Computed values

DD-r2SCANH+SOC predicts that C7H8O2Se (P-1, No. 2) has a theoretical E_gap of 5.0 eV.